{"formula": "MnFeTi3O8", "sg": "Cm, No. 8", "xc": "SOGGA", "remark": "not the ground state; doubtful: it includes the strain energy of another functional's geometry", "mixing energy relative to Fe2Ti3O8 and Mn2Ti3O8 in the C2/m structure [meV per atom]": 18.17}